LAK gives PtPdGe2 (Pmn21, #31) an electronic DOS in a window of about ±0.2 eV centered on the Fermi energy of 0.249 states/eV per atom.
LDA (VWN) predicts that CdHgS2 (P4/mmm, #123) has an electronic DOS in a window of about ±0.2 eV centered on the Fermi energy of 0.286 states/eV per atom and an average v_F of 5.274 10⁵ m/s.
DFT (r2SCAN) predicts that ZrTaSi2 (Pmm2) has an electronic DOS in a window of about ±0.2 eV centered on the Fermi energy of 0.488 states/eV per atom and an average v_F of 6.118 10⁵ m/s.
DFT-PBEsol predicts that ZrMoN2 (P-6m2, #187) has an electronic DOS in a window of about ±0.2 eV centered on the Fermi energy of 0.431 states/eV per atom and an average v_F of 4.551 10⁵ m/s.
DFT (LDA) predicts that Ge2InSbTe5 (P3m1, #156) has an electronic DOS in a window of about ±0.2 eV centered on the Fermi energy of 0.343 states/eV per atom.
AM05 predicts that Mo2TiNbN4 (Pmmm) (on the lattice of Hf2TiNbN4) has an electronic DOS in a window of about ±0.2 eV centered on the Fermi energy of 0.670 states/eV per atom.
SCAN predicts that MoReP2 (P-3m1) (on the lattice of MoHfP2) has an electronic DOS in a window of about ±0.2 eV centered on the Fermi energy of 0.559 states/eV per atom.
PBE+D3 gives Ag3Cu3Sn2 (Pm, #6) ((001) plane strained biaxially by +1%) an electronic DOS in a window of about ±0.2 eV centered on the Fermi energy of 0.261 states/eV per atom.